crystal & case & functional & remark & result \\
\hline
(0001) surface of α-quartz (SiO2) with 9.7 geminal silanol groups per nm² & surface O atom (bonded to Si, and to In of the adsorbate; accepting an H bond from O; level with the adsorbate-free surface's top heavy atom) beside the adsorbed product of the step O-H* + InMe3 → O-InMe2* + CH4, surface coverage 0.70 nm⁻² & r2SCAN ΔSCF on r2SCAN+rVV10 geometries & its lab check passed, but had no case like this; the product may have lower forms & EB(O 1s) (adsorbate-free surface E_vac = 0, calibrated to one experimental line) 536.29 eV; oxygen 1s core-electron binding energy shift (ΔCEBE) from the same level in the substrate -1.71 eV; initial-state term of ΔEB(O 1s) relative to the substrate line -1.21 eV; final-state contribution to the O 1s core-level shift relative to the substrate peak -0.50 eV \\
bare monoclinic HfO2(001) & O atom (in C6H15O3Si; bonded to C and Si, and to Hf of the surface; O-C 1.49 Å, O-Si 1.70 Å, O-surface Hf 2.26 Å) of reacted Si(OEt)4 (split into C6H15O3Si (on Hf and O) and C2H5O (on Hf)), coverage 0.95 per nm² & r2SCAN ΔSCF on r2SCAN+rVV10 geometries & its lab check passed, but had no case like this; the surface is metastable, as it has a lower form; other products may be lower & EB(O 1s) (adsorbate-free surface E_vac = 0, calibrated to one experimental line) 539.45 eV; oxygen 1s core-electron binding energy shift (ΔCEBE) from the same level in the substrate 3.40 eV; initial-state term of ΔEB(O 1s) relative to the substrate line 2.51 eV; final-state contribution to the O 1s core-level shift relative to the substrate peak 0.89 eV \\
bare non-crystalline Al2O3 & surface O atom (bonded to 2 Al, and to W of the adsorbate; 0.1 Å below the adsorbate-free surface's top heavy atom) beside reacted WF6 (split into F5W (on Al and O) and F (on Al)), surface coverage 0.90 nm⁻² & PBEsol ΔSCF on r2SCAN+rVV10 geometries & its lab check passed, but had no case like this; one small patch, and a learned potential made the glass; other products may be lower & EB(O 1s) (adsorbate-free surface E_vac = 0, calibrated to one experimental line) 538.00 eV; oxygen 1s core-electron binding energy shift (ΔCEBE) from the same level in the substrate 1.12 eV \\